Calculated properties

When the reaction Rh(C2H4)2(acac)(g) + 23/4 O2(g) → Rh(s) + 2 C2H4(g) + 5 CO2(g) + 7/2 H2O(g) (acac: acetylacetonate) is calculated with optB88-vdW//rev-vdW-DF2 (remark: this method missed its lab check, putting depositions too far uphill), the electronic energy of reaction is -23.28 eV, the ΔG_rxn (200 °C, each gas at 1 bar) is -25.79 eV, the ΔG_rxn (300 °C, each gas at 1 bar) is -26.31 eV and the ΔG_rxn (400 °C, each gas at 1 bar) is -26.82 eV. When a C atom (bonded to 4 C) of intact adsorbed tBuCOOH on bare TiN(100) (coverage 0.86 per nm²) is calculated with r2SCAN on r2SCAN+rVV10 geometries (remark: at best metastable, as a reacted form is lower; the hole is probably overscreened in this small cell), the Bader charge of C with the core hole (hole charge included) is -0.95 e and the adsorbate Bader electron gain in the core-hole state (overstates charge transfer) is 0.47. When the formation of Ta(HBr)(NH2)Br2* from Ta(NH3)Br3* on the N-terminated (10-11) facet of ε-phase TaN is calculated with harmonic transition-state theory on rev-vdW-DF2 (remark: this method missed its lab check on barriers; only an estimate, as no saddle converged), the log10(kf/s⁻¹) at 200 °C is -6.2, the log10(kf/s⁻¹) at 300 °C is -2.9, the log10(kf/s⁻¹) at 400 °C is -0.7 and the log10 kr (s⁻¹) for the reverse reaction at 300 °C is 9.3. We ran rev-vdW-DF2 on the reaction HCHO* → HCO* + H* on Ni(111) (remark: this method missed its lab check) and found that its activation energy (Ea) relative to the adsorbed reactant state is 0.33 eV and its TS energy vs. gas-phase reactant is -0.69 eV. We ran GGA-PBEsol on molybdenum impurity at the CSL Σ5 (210)[001] symmetric tilt boundary in fcc copper (0.86 nm² per solute atom) (remark: only its sign in r2SCAN was checked against measurements) and found that its effect of solute on work of separation, per solute atom, Rice-Wang (positive = cohesion-enhancing, negative = embrittling), without solute rearrangement to other surface sites is 1.41 eV. We ran optB88-vdW//r2SCAN+rVV10 on the reaction OH* + pyrrole → NC4H4* + H2O on methylated amorphous SiO2 with 2.8 Si-CH3/nm² and 1.4 OH/nm² (model of SiOCH) (surface cell area 1.45 nm²) (remark: not checked against measurements; one patch of a glass that a learned potential made; the slab may have a lower form) and found that its energy of the adsorbed products relative to the separated reactants is -0.11 eV, its ΔE, separated reactants → separated products is 0.28 eV and its ΔE_des (gaseous product) is 0.40 eV. We ran HSE06 ΔSCF on r2SCAN+rVV10 geometries on an S atom (bonded to C and S; one of 2 alike) of gaseous dimethyl disulfide (Me2S2) (isolated molecular species) and found that its S 2p3/2 BE (vs. E_vac, one-point calibration to experiment) is 169.27 eV and its S 2p3/2 XPS peak shift in binding energy, referenced to S with 2 bonded H neighbours in H2S vapour is -0.93 eV. When an interstitial Pd atom (Pd_i) in OZn is calculated with r2SCAN with HSE06 band edges (remark: a lower state may be missing; a further charge may be stable), the lowest stable charge state q is 0.00 e. When interstitial O next to interstitial O in monoclinic HfO2 (P21/c) (charge +1, spin 1/2, about C1 symmetry, nucleus: O with 3 Hf at 2.05 to 2.11 Å and 1 O at 2.25 Å, 2.25 Å from the atom with the most spin) is calculated with HSE, the isotropic ¹⁷O HFCC is -25.4 MHz, the axial component of the ¹⁷O hyperfine tensor, (A∥ − A_iso)/2 is -19.3 MHz, the eQV_zz/h at the ¹⁷O nucleus is 1.19 MHz, the asymmetry parameter η is 0.20, the Voronoi atomic spin population ρ is 0.110 electrons and the site-projected net spin of s character (PAW sphere) is 0.004 electrons. When the gas-phase reaction e + FeH(CO)2 → Fe(CO)2 + H⁺ + 2e is calculated with r2SCAN-D4//ωB97X-D3(BJ) (remark: not checked against measurements; the double hybrid and the other functionals disagree; a ground state's spin is unsure), the Eth (thermochemical, 0 K) is 16.14 eV. We ran B3LYP-D4/C-PCM on the third transition state in the aqueous cleavage of the Si-N bond of Si(NHSiH3)F2-NHSiH3 (a cluster model of silicon nitride) by acid hydrolysis with H3O⁺ (3 further explicit waters, etchant at 1 mol/L, associative path; at this point: Si-N breaks) and found that its Si–N_LG distance (LG: leaving group) is 3.004 Å and its magnitude of the imaginary wavenumber is 55 1/cm. When an In atom (bonded to 5 O; 3.67 Å from the defect) at an O vacancy (charge +2; the missing O was bonded to 4 In; nearest metals In at 2.0 Å, In at 2.2 Å, In at 2.3 Å, In at 3.0 Å and Ga at 3.2 Å) in amorphous In-Ga-O with In:Ga = 3:1 is calculated with r²SCAN (remark: such values missed their lab check, which had only other elements; a learned potential made the glass), the QCC C_Q for In-115 is -180 MHz and the electric field gradient asymmetry parameter is 0.54. When the reaction [C5H7O2]* + HfCl4 → Cl* + [C5H7O2]HfCl3* at a full inhibitor layer of acetylacetone (enol) (bound by Hacac + OH* → C5H7O2* + H2O; 2.8 per nm²) on OH-terminated wz-CoO(0001), 5.7 bridge-bonded OH per nm², a model for cobalt's native oxide (at a gas pressure of 10 Pa, in a 1.40 nm² simulation cell) is calculated with transition-state theory on r2SCAN+rVV10 (remark: not checked against measurements; from a constrained structure, not a true saddle; other bonds change too; with estimated vibrations), the log10(k_rev/s⁻¹) at 250 °C is 2.8. When the reaction Si-H* + aniline → Si-NHPh* + H2 on 2×1 reconstruction of the Si0.5Ge0.5 (100) surface terminated with one hydrogen per dimerized atom (at a gas pressure of 10 Pa, in a 1.22 nm² simulation cell) is calculated with transition-state theory on rev-vdW-DF2//r2SCAN+rVV10 (remark: this method missed its lab check on sticking probabilities; one random arrangement of the alloy), the log10 of the net rate per site in s⁻¹ at 150 °C, ignoring competing reactions is -13.9, the log10 of the net rate per site in s⁻¹ at 250 °C, ignoring competing reactions is -11.3, the log10 of the net rate per site in s⁻¹ at 350 °C, ignoring competing reactions is -9.6 and the log10 of the net rate per site in s⁻¹ at 450 °C, ignoring competing reactions is -8.3. When the O-site F dopant in a-InGaZnO4 (3 K/ps quench) (O site with d(O–Zn) = 1.97 Å and d(O–In) = 2.10, 2.27, 2.45 Å in the defect-free cell) is calculated with DD-PBE0 (remark: a learned potential made the glass; not checked against measurements; one site in one model), the energy of the oxygen vacancy filling reaction with half a molecule of F2 (defect charge 0 unfilled and +1 filled, Fermi level at the conduction band minimum, negative if favoured) is -4.34 eV and the energy of the oxygen vacancy filling reaction with half a molecule of F2 (defect charge +2 unfilled and +1 filled, Fermi level at the conduction band minimum, negative if favoured) is -5.05 eV. When a vacancy of La in hexagonal La2O3 (P-3m1) (net spin 1 μB at charge -2 and 0 μB at charge -3) is calculated with HISS (remark: one charge is never the lowest (negative U); such barriers missed their lab check, and real ones can be far lower), the Eb,n (classical, CC diagram, q = -2 before capture) is 1.32 eV.